{"formula": "Bi2AgCa", "sg": "P4/nmm, #129", "xc": "HSE06 with spin-orbit coupling", "HSE06 energy gap without minus with spin-orbit interaction [eV]": 0.00}
{"formula": "Bi3OTe3", "sg": "P63/m", "xc": "HSE06 with spin-orbit coupling", "HSE06 energy gap without minus with spin-orbit interaction [eV]": 0.00}
{"formula": "inverse perovskite SnSr3O", "xc": "HSE06 with spin-orbit coupling", "HSE06 energy gap without minus with spin-orbit interaction [eV]": 0.16}
{"formula": "Ca6Bi2S3", "sg": "C2/m", "xc": "HSE06 with spin-orbit coupling", "HSE06 energy gap without minus with spin-orbit interaction [eV]": 0.07}
{"formula": "CuBa10B5N12", "sg": "C2/m, #12", "xc": "HSE06 with spin-orbit coupling", "HSE06 energy gap without minus with spin-orbit interaction [eV]": 0.01}
{"formula": "Hf2CsP3", "sg": "P-3m1, #164", "xc": "HSE06 with spin-orbit coupling", "HSE06 energy gap without minus with spin-orbit interaction [eV]": 0.00}
{"formula": "CuBiS", "sg": "P1, #1", "xc": "HSE06 with spin-orbit coupling", "HSE06 energy gap without minus with spin-orbit interaction [eV]": 0.13}
{"formula": "Bi2Sr3O", "sg": "Cmcm, #63", "xc": "HSE06 with spin-orbit coupling", "HSE06 energy gap without minus with spin-orbit interaction [eV]": 0.00}